Simulation summary

Crystal; Symmetry; System; Functional; Remark; Activation energy for diffusion with a frozen-in vacancy concentration [eV]
RuAl (ruthenium monoaluminide); Pm-3m, No. 221; vacancy-assisted Ge migration, starting from Ge_Ru + V_Ru, lowest-energy pair with Ge moved to the Al site; RPBE on r2SCAN geometries; "the same calculation in r2SCAN missed its lab check; an upper bound"; 1.61
Nb2N (niobium subnitride); P-31m, No. 162; vacancy-assisted Ir migration, replacing niobium, with a niobium-site vacancy as its partner; RPBE on r2SCAN geometries; the same calculation in r2SCAN missed its lab check; 2.27
HfB2 (hafnium diboride); P6/mmm, No. 191; vacancy-assisted Cr migration, replacing hafnium, with a hafnium-site vacancy as its partner; optB86b-vdW on r2SCAN geometries; "the same calculation in r2SCAN missed its lab check; may not be converged with the cell's size"; 5.24
Ni2Si; Pnma; Be migration by the vacancy mechanism, on Ni's site, paired with a vacancy of Ni, axes b < a < c; PBEsol on r2SCAN geometries; the same calculation in r2SCAN missed its lab check; 1.19
IrSi (iridium monosilicide); Pnma, No. 62; vacancy-assisted Sb migration, Si-site species + V_Si pair, cell setting with b < a < c; PBEsol on r2SCAN geometries; "the same calculation in r2SCAN missed its lab check; an upper bound"; 1.12
TiSi (titanium monosilicide); Pnma, No. 62; vacancy-assisted Pd migration, on the Ti site, paired with a V_Ti, axes b < c < a; RPBE on r2SCAN geometries; the same calculation in r2SCAN missed its lab check; 2.65
AuAl2 (purple gold); Fm-3m, No. 225; vacancy-assisted Pt migration, starting from Pt_Al + V_Al, lowest-energy pair with Pt moved to the Au site; DFT (r2SCAN); this method missed its lab check; 0.61
TiC (titanium monocarbide); Fm-3m, No. 225; vacancy-assisted Pd migration, replacing carbon, with a carbon-site vacancy as its partner; optB86b-vdW on r2SCAN geometries; the same calculation in r2SCAN missed its lab check; 2.58